DFT results

crystal  symmetry  functional  remark  result  experiment
VTiSr2O6  P4/mbm  r²SCAN+U  -  largest atomic magnetic moment 0.78 μ_B; volume magnetization μ_0M 0.00 T; ferromagnetic stabilization energy relative to the lowest competing magnetic order -1 meV per magnetic atom  -
BeMnO2  Pna21  r²SCAN+U  -  largest atomic magnetic moment 4.00 μ_B; volume magnetization μ_0M 0.00 T; ferromagnetic stabilization energy relative to the lowest competing magnetic order -151 meV per magnetic atom  -
Pt2CuNa6O6  Immm  r²SCAN  the magnetic order is undecided  largest atomic magnetic moment 0.60 μ_B; volume magnetization μ_0M 0.06 T; ferromagnetic stabilization energy relative to the lowest competing magnetic order 0.0 meV per magnetic atom  -
PdRu2V  P63/mmc  r²SCAN  the magnetic order is undecided  largest atomic magnetic moment 0.82 μ_B; volume magnetization μ_0M 0.07 T; abs(P(E_F)) 26 %; ferromagnetic stabilization energy relative to the lowest competing magnetic order 0.0 meV per magnetic atom  -
ScZrCo2  Fm-3m  r²SCAN  -  largest atomic magnetic moment 1.30 μ_B; volume magnetization μ_0M 0.22 T; abs(P(E_F)) 50 %; ferromagnetic stabilization energy relative to the lowest competing magnetic order 74 meV per magnetic atom  -
Ni3Mg5Li2O10  P-1  r²SCAN  the magnetic order is undecided  largest atomic magnetic moment 1.63 μ_B; ferromagnetic stabilization energy relative to the lowest competing magnetic order -1 meV per magnetic atom  -
SrTi2O2F4  I4/mmm  r²SCAN  the magnetic order is undecided  largest atomic magnetic moment 0.34 μ_B; volume magnetization μ_0M 0.10 T; abs(P(E_F)) 72 %; ferromagnetic stabilization energy relative to the lowest competing magnetic order 0.0 meV per magnetic atom  -
TcO2  P42/mnm  r²SCAN  -  largest atomic magnetic moment 1.58 μ_B; volume magnetization μ_0M 0.00 T; abs(P(E_F)) 0.0 %; ferromagnetic stabilization energy relative to the lowest competing magnetic order -222.1 meV per magnetic atom  -
PtTiAs  P-62m  r²SCAN+rVV10  -  largest atomic magnetic moment 0.73 μ_B; volume magnetization μ_0M 0.00 T; abs(P(E_F)) 0.0 %; ferromagnetic stabilization energy relative to the lowest competing magnetic order -11 meV per magnetic atom  -
CoFe  P63/mmc  PBE  -  largest atomic magnetic moment 2.48 μ_B; volume magnetization μ_0M 2.10 T; abs(P(E_F)) 73 %; ferromagnetic stabilization energy relative to the lowest competing magnetic order 49 meV per magnetic atom  CoFe (ordered CsCl type, Pm-3m): ordered moment = 3.05 μB (for Fe, approximate); CoFe (phase not stated): saturation magnetisation = 2.4 T (298 K)
CrCs2I4Br  I4mm  r²SCAN+U  the magnetic order is undecided  largest atomic magnetic moment 2.95 μ_B; volume magnetization μ_0M 0.00 T; ferromagnetic stabilization energy relative to the lowest competing magnetic order -1 meV per magnetic atom  -
Cu3Rb2O4  R-3m  r²SCAN+rVV10  the magnetic order is undecided  largest atomic magnetic moment 0.57 μ_B; volume magnetization μ_0M 0.24 T; ferromagnetic stabilization energy relative to the lowest competing magnetic order 0.0 meV per magnetic atom  -
CrMnSeS  Cm  r²SCAN+rVV10  -  largest atomic magnetic moment 4.22 μ_B; volume magnetization μ_0M 0.00 T  -
Sn2CrKO6  P2/m  r²SCAN+U  the magnetic order is undecided  largest atomic magnetic moment 2.48 μ_B; volume magnetization μ_0M 0.00 T; ferromagnetic stabilization energy relative to the lowest competing magnetic order 0.0 meV per magnetic atom  -
TiF3  I41  r²SCAN+U  -  largest atomic magnetic moment 0.71 μ_B; volume magnetization μ_0M 0.00 T; ferromagnetic stabilization energy relative to the lowest competing magnetic order -1 meV per magnetic atom  -
monoclinic double perovskite FeMnLa2O6  -  r²SCAN+U  -  largest atomic magnetic moment 3.91 μ_B; volume magnetization μ_0M 0.00 T; ferromagnetic stabilization energy relative to the lowest competing magnetic order -84.2 meV per magnetic atom  -